DFT results

According to DFT-HSE06, a Ta_{i} center in monoclinic hafnium oxide (total magnetic moment 0 μB for q = +1 and 1 μB for q = 0) (remark: the host also self-traps holes; such energies were too low in their lab check) has a vertical luminescence energy for valence-band hole capture, initial defect charge 0 of 3.81 eV. At the DD-PBE0 + transition-state theory with r²SCAN prefactors level, an O vacancy in amorphous In-Zn oxide (In:Zn = 2:1) (168-atom sample no. 3) (remark: a learned potential made the glass; not checked against measurements; corrected for the glass's own relaxation; a lower path may be missing) shows a log10 D (cm²/s) at 100 °C, q = +2 of -16.6, a log10 D (cm²/s) at 200 °C, q = +2 of -13.1, a log10 D (cm²/s) at 300 °C, q = +2 of -10.9 and a log10 D (cm²/s) at 400 °C, q = +2 of -9.4. At the rev-vdW-DF2 level, CHOH* ⟶ COH* + H* at the Ni-terminated (100) facet of δ-phase Ni2Si (lattice constants b < a < c) shows a r(C···H) of the scissile bond in the transition structure of 1.64 Å, an imaginary frequency of the transition state (magnitude, rigid slab) of 584 1/cm, a net adsorbate charge at the transition state from Bader analysis of -0.20 e and a ZPVE correction to the forward barrier height of -0.14 eV. According to r²SCAN + Boltzmann transport with a constant relaxation time, Sr2Pt2In (space group C2/c) (structure optimized with r2SCAN, axes chosen so that a > c > b) (remark: this method missed its lab check on Hall coefficients for a constant mean free path; a component's sign depends on the scattering that is assumed) has an ordinary Hall coefficient R0 in the weak-field limit at 295 K, averaged over directions (negative for electron-like carriers) of -10.2 ×10⁻¹⁰ m³/C. At the DFT-r2SCAN level, wurtzite-type AlN with zinc substituted on 8.33% and zirconium on 8.33% of the cation sites ((0001) film, +1% epitaxial strain, one Al40Zn4Zr4N48 SQS supercell) (remark: the same calculation in r2SCAN+rVV10 missed its lab check) shows a high-frequency dielectric constant perpendicular to the c axis of 4.70 and an ε∞,∥ of 4.96. At the DFT-r2SCAN level, an O atom (bonded to 2 Ga and 1 Zn; 3.00 Å from the defect) at an O vacancy (charge +2; the missing O was bonded to 2 Ga and 3 Zn; nearest metals Zn at 2.1 Å, Ga at 2.2 Å, Zn at 2.4 Å, Zn at 2.4 Å and Ga at 2.8 Å) in low-density amorphous InGaZnO4 (5.53 g/cm³) (remark: such values missed their lab check; a learned potential made the glass; includes a lasting rearrangement of the glass) shows a ¹⁷O quadrupolar coupling constant C_Q of 4.70 MHz and an EFG asymmetry parameter η of 0.56. According to one-shot HSE06 on r²SCAN+rVV10 orbitals and geometries, a slab model of the antipolar orthorhombic Pbca ZrO2 (100) surface (free-standing, 6 cation layers) ((a, b, c) = (10.1, 5.3, 5.1) Å for indexing, bare slab in a (2 × 1) simulation cell) (remark: not checked against measurements; the k-mesh can miss a band edge) has an EA (bulk band edge, mean of both faces) of 3.40 eV. At the PBEsol on rescaled r²SCAN geometries level, cleavage through a sheet of interstitial H in the (111) plane of silicon (Si) (space group Fd-3m) (hydrogen sheet concentration 7.8/nm², equivalent to 1 in each primitive planar cell, neutral supercell, split at an interlayer distance of 2.36 Å) (remark: not checked against measurements; the guests' form in the crystal is probably only metastable) shows a change in the work of rigid separation from the pure host value, per hydrogen atom of -2.01 eV, a σ_max of the rigid traction–separation curve (estimated at the r²SCAN peak position) of 7.54 GPa and an estimated change in peak cohesive stress (σ_max − σ_max,pure)/σ_max,pure at the r2SCAN peak-traction opening of -64.7 %. According to RPBE//rev-vdW-DF2, the conversion of adsorbed CH2CHCH and adsorbed oxygen into adsorbed CH2CHC and adsorbed OH on Ir(111) has an activation energy Ea (reference: reactants adsorbed separately) of 1.33 eV. According to r²SCAN-D4/SMD//B3LYP-D4 with no outer waters, the aqueous conversion of [VO2Cl2]⁻ (tetrahedral, singlet) to [VO2Cl2(H2O)2]⁻ (octahedral, singlet) (balanced by liquid water) (remark: not checked against measurements) has a standard free energy change ΔG° at 25 °C of 34.3 kJ mol⁻¹. At the DFT-HSE06 level, O-vacancy defect near the interface of an amorphous Al2O3 film on amorphous InGaZnO4 (0.2 Å deep in the a-InGaZnO4 layer measured from interface 1, bonded to 1 Al, 1 Ga and 1 Zn) (remark: one site in one model; a metastable level; the glass itself may hold the carrier; this method missed its lab check) shows an Et − Ev (+1/0), a-InGaZnO4 of 2.12 eV, a trap level (+1/0) below EC of a-InGaZnO4 of 0.51 eV, an Et − Ev (+1/0), a-Al2O3 of 1.73 eV and a trap level (+1/0) below EC of a-Al2O3 of 3.71 eV. According to DFT-r2SCAN, slip by 1/3[11-20] on (0001) in AuSn (space group P63/mmc) (interplanar spacing 1.40 Å at the slip plane) has a magnitude of the slip vector of 4.354 Å. According to harmonic transition-state theory on optB88-vdW//rev-vdW-DF2, the dissociation of adsorbed MoOCl4 into adsorbed MoOCl3 and Cl on Cl-precovered Mo(110) (8.0 Cl atoms per nm²) (slab cell with a surface area of 1.12 nm²) (remark: the same calculation in rev-vdW-DF2 missed its lab check on clean surfaces' barriers; the layer rearranges into a higher form than its reference, and a lower one may exist; any barrier to entering the layer is left out; only an estimate, as no saddle converged; may be too fast, as any rise to the separated fragments isn't counted) has a log10 of the reactive sticking probability at 300 °C, assuming no blocking by the layer of 0.0. According to PBE0-D3(BJ)//ωB97X-D3(BJ), dissociative electron attachment to gas-phase WH4 yielding WH3⁻ + H (remark: not checked against measurements) has a 0 K thermochemical limit for the reaction of 1.93 eV. According to optB88-vdW on rev-vdW-DF2 geometries, an ordered monolayer of the carboxylic acid C9H18O2 (R-COOH → RCOO* + ½ H2, R = octyl) on bare Cu(111) surface (3.64 × 10¹⁴ molecules/cm², 1 per cell) (remark: not checked against measurements) has an average reaction energy per adsorbate (uncoated surface and gas as reference, negative = favourable) of -1.56 eV. According to DFT-HSE06, the Zn_{In}–H_{i} pair in cubic indium oxide (charge +1, spin 1/2, on the In site with 6 O at a mean 2.19 Å, about C1 symmetry, nucleus: O with 3 In at 2.16 to 2.27 Å, with the most spin) has an isotropic ¹⁷O hyperfine constant A_iso of -46.9 MHz, an anisotropic ¹⁷O hyperfine coupling constant b (A∥ = a + 2b) of -121 MHz, a CQ(¹⁷O) of -13.0 MHz, an EFG asymmetry parameter η of 0.07, a spin density integrated over the atom's Voronoi cell of 0.814 electrons and a s-projected spin magnetization within the atom's PAW sphere of 0.012 electrons. At the HSE06-D3(BJ)//r²SCAN+rVV10 level, the etch step (*O)2Si(OH)2 + HCl(g) → (*O)2SiCl(OH) + H2O(g) (HCl replacing OH) on amorphous SiO2 surface bearing 4.1 OH per square nanometre (at one SiO₄ unit with initial-state Si–O distances of 1.60, 1.63, 1.64 and 1.64 Å, lateral cell area 1.45 nm²) (remark: not checked against measurements; one patch of a glass that a learned potential made; one site of one small amorphous model; the surface is metastable, as it has a lower form) shows a pre-reaction adsorption energy, negative for a bound state of -0.36 eV, a reaction energy ΔE = E(separated products) − E(separated reactants) of 0.28 eV, a reaction energy before product desorption, relative to the separated reactants of 0.29 eV and a product desorption energy of 0.00 eV. According to DD-PBE0, interstitial hydrogen in amorphous indium gallium zinc oxide (In:Ga:Zn = 3:2:1) (realization no. 7 of the 174-atom cell, electron chemical potential at the CBM, atomic reference ½H2) (remark: a learned potential made the glass; not checked against measurements) has a site-minimum formation energy, charge +1 of -0.88 eV, a most-stable-site formation energy (charge -1, only hydridic H counted at -1) of 0.61 eV and a most-stable-site formation energy (charge -1, OH plus two adjacent trapped electrons) of -0.32 eV. At the scalar-relativistic r²SCAN level, an isolated Ti⁰–Tc⁰ atom pair (lowest electronic state found, classical scattering, repulsive part of the potential, Ti projectile on a stationary Tc target, lab-frame energy) (remark: not checked against measurements) shows a Sn(E = 149 eV) of 233 eV Å², a Sn(E = 447 eV) of 461 eV Å², a Sn(E = 1489 eV) of 875 eV Å² and a Sn(E = 4467 eV) of 1330 eV Å². According to RPBE on rescaled rev-vdW-DF2 geometries, O in place of one Sc atom 4.9 Å below the Al/Sc-terminated Al3Sc(111) surface (O relaxes off the site) (remark: the same calculation in rev-vdW-DF2 missed its lab check on pure metals) has an E_f(O_Sc) referenced to H2O(g) − H2(g) and solid Sc of 2.06 eV. According to HSE06-D3//r²SCAN+rVV10, SiF4 adsorbed on bare α-Al2O3(0001) (coverage 0.73 per nm², intact) (remark: not checked against measurements; partly dissociated, with a bond stretched by over 18%; a bond of the surface opens) has an adsorption energy, negative when adsorption is favourable of -2.20 eV. According to HSE06+rVV10 on r²SCAN+rVV10 geometries, single Pb atom on unsupported single-vacancy (SV) graphene, one C removed and the 3 vacancy-edge atoms exchanged for N (remark: the same calculation in r2SCAN+rVV10 missed its lab check) has a maximum binding energy over all sites, relative to the free atom (positive = bound) of 3.88 eV, a penetration transition-state energy vs. free atom of 2.40 eV, an energy at the most stable site relative to an adatom on the pristine sheet of -3.42 eV and an energy relative to an adatom on the pristine sheet at the transition state for passing through of 2.85 eV. According to TASK, an O vacancy near the interface of amorphous SiO2 on amorphous InGaZnO4 (model 2) (0.5 Å into the amorphous SiO2 from interface 2, at a site bonded to 1 Si + 2 Zn) (remark: one site in one model; one charge is only metastable; includes a wider rearrangement of the stack; not converged with the cell's size; the same calculation in HSE06 missed its lab check) has an Et − Ev (+2/+1), a-InGaZnO4 of 2.55 eV. According to ωB97X-D3(BJ), gaseous Ir(thd)(CO) (name: carbonyl(2,2,6,6-tetramethyl-3,5-heptanedionato)iridium) has a ZPE of 8.004 eV.